First-principles data

r2SCAN meta-GGA predicts that PdGaCrO6 (space group P42nm) (remark: without LO-TO splitting) has a maximum zone-center phonon frequency (no LO-TO splitting) of 748 1/cm.
HSE06 + SOC predicts that holes in Al2SiO5 (space group Pnnm) has a thermopower at 900 K for a doping level of 1e+18 cm⁻³ of 816 uV/K, a thermopower at 900 K for a doping level of 1e+19 cm⁻³ of 618 uV/K, a thermopower at 900 K for a doping level of 1e+20 cm⁻³ of 420 uV/K and a thermopower at 900 K for a doping level of 1e+21 cm⁻³ of 224 uV/K.
r²SCAN + SOC gives trigonal Ba3Te2S (space group No. 164) an intrinsic thermopower at 900 K of -524 uV/K.
r2SCAN meta-GGA predicts that the inner-shell 2p electrons of V atoms in sulvanite-type copper vanadium telluride (reference: vanadium, in space group 229) has a binding energy EB (E_VBM = 0) of 513.38 eV, a XPS chemical shift of 1.28 eV, a core-level shift in the initial-state approximation of 1.03 eV and a screening contribution to the core-level shift of 0.26 eV.
r2SCAN meta-GGA gives orthorhombic CaB2C6 (space group No. 42) (at 300 K) a third- to second-order force ratio F3/F2 in percent at classical thermal displacements of 9, a percentage of the inverse lifetime of heat-carrying phonons due to four-phonon collisions of 4 and a percentage of κ_lat carried by phonon coherences of 1.
HSE06 + SOC predicts that p-type conduction in tetradymite-type Sb2Te2Se (space group No. 166) has a maximum S²σ/τ at 300 K for abs(S) ≥ 100 μV/K of 19 ×10¹⁰ W/(m K² s).
HSE06 hybrid DFT predicts that n-type carriers in rhombohedral potassium terbium sulfide KTbS2 (space group No. 166) has a maximum power factor per unit relaxation time (PF/τ) at 300 K of 12 ×10¹⁰ W/(m K² s), a maximum power factor per unit relaxation time (PF/τ) at 600 K of 34 ×10¹⁰ W/(m K² s) and a maximum power factor per unit relaxation time (PF/τ) at 900 K of 62 ×10¹⁰ W/(m K² s).
r2SCAN meta-GGA gives orthorhombic uranyl chloride (space group No. 62) a computed SOC-corrected minimum direct gap of 1.79 eV.
r2SCAN meta-GGA predicts that orthorhombic magnesium gallium chromium sulfide MgGaCrS4 (space group No. 74) has a vibrational Helmholtz free energy at 50 K of 45 meV atom⁻¹, a vibrational Helmholtz free energy at 100 K of 43 meV atom⁻¹, a vibrational Helmholtz free energy at 200 K of 30 meV atom⁻¹, a vibrational Helmholtz free energy at 298 K of 9 meV atom⁻¹, a vibrational Helmholtz free energy at 600 K of -98 meV atom⁻¹ and a vibrational Helmholtz free energy at 1000 K of -298 meV atom⁻¹.
r²SCAN+rVV10 predicts that orthorhombic ordered Ba0.75Ca0.25S (space group No. 65) has a Ba-projected mean phonon frequency of 93 1/cm, a Ca-projected mean phonon frequency of 145 1/cm and a S-projected mean phonon frequency of 182 1/cm.
r²SCAN and r²SCAN+rVV10 gives triclinic AlKH4P4O14 (space group No. 2) a static εr of 5.3.
HSE06 + SOC predicts that n-type carriers in monoclinic palladium tin sulfide PdSnS3 (space group No. 12) has a maximum S²σ/τ at 600 K for abs(S) ≥ 100 μV/K of 19 ×10¹⁰ W/(m K² s).